Calculated properties

compound & system & theory & remark & result \\
\hline
hydroxylated monoclinic ZrO$_{2}$ (-111) surface with a bridging OH density of 4.5 nm⁻² & reaction [C2H5O]* + Ru(tmm)(CO)3 → [C2H5O]Ru(tmm)(CO)2* + CO (Ru(tmm)(CO)3 = tricarbonyl(trimethylenemethane)ruthenium) at a full inhibitor layer of ethanol (bound by EtOH + OH* → C2H5O* + H2O; 4.5 per nm²), cell footprint 1.33 nm² & ωB97M-V//r2SCAN+rVV10 & not checked against measurements; an unconfirmed saddle & transition-state level, with the zero of energy at the separated reactants 1.57 eV; transition-state energy relative to the adsorbed state 2.19 eV \\
amorphous WO3 with 4.1 OH per nm² (a model of tungsten's native oxide), carrying the product of O-H* + Mo(cht)(CO)3 → O-Mo(CO)3(cht·H)* & reaction Mo(CO)3(cht·H)* + H2 → MoH(CO)3(cht·H)* + H* (with that H on an atom that held the fragment), supercell area 1.46 nm², p$_{gas}$ = 10 Pa & transition-state theory on r2SCAN+rVV10 & not checked against measurements; a lower path may exist; an unconfirmed saddle; one patch of a glass that a learned potential made; the precursor's own reaction is doubtful; with estimated vibrations & log10 of the frequency factor for reaction of the adsorbed molecule in s⁻¹ at 250 °C 9.9; base-10 logarithm of the unimolecular rate constant from the adsorbed state in s⁻¹ at 250 °C -1.8 \\